Crystal & Symmetry & Functional & Remark & E_rel (reference: C2/m ordering, 56% unlike pairs) [meV per atom] \\
\hline
BiSbSeTe₂ & Cm, no. 8 & LAK & doubtful: it includes the strain energy of another functional's geometry & 3.061 \\